Formula  Space group  System  Theory  Result
AuMn2Si  No. 123  -  PET-OMat-S (machine-learned potential)  bulk modulus 119 GPa
NiNbSi4  No. 22  at 4 gigapascals  optB88-vdW  volume 13.9 Å³ per atom